Calculated properties

| formula | space group | case | method | V/N [Å³ per atom] |
|---|---|---|---|---|
| ScLaGe | I4/mmm | ISPIN = 1 | r2SCAN meta-GGA | 26 |
| CdMgCa3O5 | Cm | - | r2SCAN meta-GGA | 13 |
| AlRuCoSi | Pmma | - | r2SCAN meta-GGA | 12 |
| SrPdO3 | Pbca | - | r2SCAN meta-GGA | 14 |
| Th3AsN3 | R-3 | - | r2SCAN meta-GGA | 22 |
| Ag47BiS24 | Amm2 | - | r2SCANh | 21 |
| Rh2MnTh | Fm-3m | - | r2SCAN meta-GGA | 19 |
| In2Pd11Ti7 | Imm2 | - | r2SCAN meta-GGA | 16 |
| NbCrCoNiO6 | R-3 | - | r2SCAN+rVV10 | 10 |
| Mg3Lu2O6 | C2/m | - | r2SCAN meta-GGA | 12 |
| NiMg4O5 | Fdd2 | - | r2SCAN meta-GGA | 9 |
| GeSi7 | P-43m | - | r2SCAN meta-GGA | 20 |